Calculated properties

CdTe (F-43m) with Br on 3.12% of the Te sites (4.5×10²⁰ cm⁻³) (periodic array of neutral dopants, at the undoped r2SCAN+rVV10 lattice, no spin-orbit coupling) was studied in r²SCAN (remark: the same calculation in HSE06 missed its lab check; the sampled k-points may miss some valleys), where its optical bandgap increase of the undoped host with as many excess electrons in a homogeneous neutralizing background equals 1.101 eV, its optical mass of the pristine host at the same free-electron density with compensating jellium equals 0.360 m_0 and its intraband plasma frequency of the pure host at equal electron doping with a homogeneous neutralizing background equals 1.32 eV.